Computed values

crystal & symmetry & functional & remark & magnetic moment per atom [μB/atom] \\
\hline
Np$_{2}$Ir$_{3}$Pb & No. 194 & DFT (r2SCAN) & - & 0.00 \\
Pb$_{2}$V$_{5}$O$_{8}$(PO$_{4}$)$_{3}$ & No. 1 & r2SCAN+U & the magnetic order is undecided & 0.00 \\
Ta$_{4}$Co$_{3}$ & No. 220 & DFT-PBE & - & 0.00 \\
zinc titanium nitride & No. 26 & DFT (r2SCAN) & - & 0.00 \\
ordered Rb$_{0.5}$K$_{1.5}$S & R3m, #160 & DFT (r2SCAN) & - & 0.00 \\
RuAl2 & Fddd & DFT-PBE & - & 0.00 \\
Be4Si2O7(OH)2 & Imm2 & r2SCAN+rVV10 & - & 0.00 \\
Th$_{3}$NpO$_{8}$ & No. 166 & DFT (r2SCAN) & the magnetic order is undecided & 0.25 \\
K4PbO4 & P-1 & DFT-PBE & - & 0.00 \\
Pd$_{6}$Ag$_{2}$B & No. 164 & DFT (r2SCAN) & - & 0.00 \\
GdBS$_{3}$ & No. 2 & DFT (r2SCAN) & - & 1.40 \\
Sc$_{2}$Zn$_{3}$Al & No. 166 & DFT-PBE & - & 0.00 \\
α-zirconium nitride iodide & - & vdW-DF-cx & - & 0.00 \\
Tl$_{2}$CoF$_{4}$ & No. 12 & r2SCAN+U & - & 0.00 \\
B2 TiZn & No. 221 & DFT-PBE & - & 0.00 \\
CeNi$_{2}$Bi$_{2}$ & No. 12 & DFT-PBE & - & 0.00 \\
EuIrGe$_{2}$ & No. 63 & DFT (r2SCAN) & - & 0.00 \\
Ce$_{2}$NpO$_{6}$ & No. 164 & DFT (r2SCAN) & the magnetic order is undecided & 0.33 \\
Na$_{2}$HgO$_{2}$ & No. 139 & DFT-PBE & - & 0.00 \\
K$_{2}$GeAs$_{2}$ & No. 72 & DFT-PBE & - & 0.00 \\
MnCoNiSb & No. 216 & DFT (r2SCAN) & - & 1.51 \\
WMoCr$_{2}$Rh$_{6}$ & No. 11 & DFT (r2SCAN) & - & 0.00 \\
CuSi2N3 & Cmc21 & hybrid DFT (HSE06) & - & 0.00 \\
potassium carbide & No. 62 & DFT (r2SCAN) & - & 0.00 \\